{"formula": "Sr7Hf(BO3)6", "sg": "R-3", "xc": "r²SCAN", "nearest neighbours (B–O) [Å]": 1.36, "nearest neighbours (Hf–O) [Å]": 2.07, "nearest neighbours (Sr–O) [Å]": 2.48}
{"formula": "Ag2CdGeS4", "sg": "Pmn21", "xc": "r²SCAN", "nearest neighbours (Ge–S) [Å]": 2.22, "nearest neighbours (Ag–S) [Å]": 2.52, "nearest neighbours (Cd–S) [Å]": 2.52}